Simulation summary

Within PBEsol, LuTiNO2 (Imma) is found to have a threshold energy for strong absorption (10 per micrometer) of 1.643 eV, an optical reflectivity at a wavelength of 589 nm of 30.56 %, a real refractive index (589 nm) of 3.256, an optical constant k at λ = 589 nm of 0.800, a real refractive index (193 nm) of 2.454 and an optical constant k at λ = 193 nm of 1.605.
CaLaBiZrO6 (R3) was studied in r2SCAN, where its threshold energy for strong absorption (10 per micrometer) equals 4.354 eV, its optical reflectivity at a wavelength of 589 nm equals 14.62 %, its real refractive index (589 nm) equals 2.238, its optical constant k at λ = 589 nm equals 0.000, its real refractive index (193 nm) equals 2.442 and its optical constant k at λ = 193 nm equals 1.706.
Within r2SCAN, Pd3ZnO6 (Cmmm) is found to have a threshold energy for strong absorption (10 per micrometer) of 1.499 eV, an optical reflectivity at a wavelength of 589 nm of 45.46 %, a real refractive index (589 nm) of 4.063, an optical constant k at λ = 589 nm of 2.040, a real refractive index (193 nm) of 1.508 and an optical constant k at λ = 193 nm of 1.626.
Within PBEsol, InWN3 (Pmc21) ((001)-plane biaxial strain: +3%) is found to have a threshold energy for strong absorption (10 per micrometer) of 1.756 eV, an optical reflectivity at a wavelength of 589 nm of 44.85 %, a real refractive index (589 nm) of 4.772, an optical constant k at λ = 589 nm of 1.139, a real refractive index (193 nm) of 1.967 and an optical constant k at λ = 193 nm of 1.894.
Within HSE06, FrLiHgS2 (I-4m2) (on the lattice of FrLiHgSe2) is found to have a threshold energy for strong absorption (10 per micrometer) of 2.978 eV, an optical reflectivity at a wavelength of 589 nm of 18.05 %, a real refractive index (589 nm) of 2.466, an optical constant k at λ = 589 nm of 0.159, a real refractive index (193 nm) of 2.235 and an optical constant k at λ = 193 nm of 1.220.
Within r2SCAN, TaVP2O10 (P4mm) (at 6 GPa) is found to have a threshold energy for strong absorption (10 per micrometer) of 2.479 eV, an optical reflectivity at a wavelength of 589 nm of 18.34 %, a real refractive index (589 nm) of 2.495, an optical constant k at λ = 589 nm of 0.080, a real refractive index (193 nm) of 1.847 and an optical constant k at λ = 193 nm of 1.201.
RhAsS (Pmn21) (in the CoAsS lattice) was studied in HSE06, where its threshold energy for strong absorption (10 per micrometer) equals 2.161 eV, its optical reflectivity at a wavelength of 589 nm equals 40.67 %, its real refractive index (589 nm) equals 4.481, its optical constant k at λ = 589 nm equals 0.410, its real refractive index (193 nm) equals 2.269 and its optical constant k at λ = 193 nm equals 2.533.
CaTi2O5 (P-1) (in the CaGe2O5 lattice) was studied in r2SCAN, where its threshold energy for strong absorption (10 per micrometer) equals 3.892 eV, its optical reflectivity at a wavelength of 589 nm equals 16.01 %, its real refractive index (589 nm) equals 2.334, its optical constant k at λ = 589 nm equals 0.000, its real refractive index (193 nm) equals 2.322 and its optical constant k at λ = 193 nm equals 1.161.
ordered Mg0.5Zn0.5Se0.25Te0.75 (P-4m2) was studied in PBEsol0, where its threshold energy for strong absorption (10 per micrometer) equals 3.832 eV, its optical reflectivity at a wavelength of 589 nm equals 17.72 %, its real refractive index (589 nm) equals 2.454, its optical constant k at λ = 589 nm equals 0.000, its real refractive index (193 nm) equals 2.385 and its optical constant k at λ = 193 nm equals 2.438.
Hf2SnS4Se2 (P3m1) ((0001)-plane biaxial strain: +1.5%) was studied in HSE06+D3(BJ), where its threshold energy for strong absorption (10 per micrometer) equals 2.595 eV, its optical reflectivity at a wavelength of 589 nm equals 27.29 %, its real refractive index (589 nm) equals 3.188, its optical constant k at λ = 589 nm equals 0.007, its real refractive index (193 nm) equals 2.473 and its optical constant k at λ = 193 nm equals 1.712.
Within HSE06, Ga2AlN2P (Imm2) ((010)-plane biaxial strain: +0.5%) is found to have a threshold energy for strong absorption (10 per micrometer) of 3.830 eV, an optical reflectivity at a wavelength of 589 nm of 20.55 %, a real refractive index (589 nm) of 2.658, an optical constant k at λ = 589 nm of 0.021, a real refractive index (193 nm) of 2.888 and an optical constant k at λ = 193 nm of 1.877.
Within PBEsol, SrBi2S4 (Cmcm) is found to have a threshold energy for strong absorption (10 per micrometer) of 1.925 eV, an optical reflectivity at a wavelength of 589 nm of 43.98 %, a real refractive index (589 nm) of 4.755, a real refractive index (193 nm) of 1.442 and an optical constant k at λ = 193 nm of 1.548.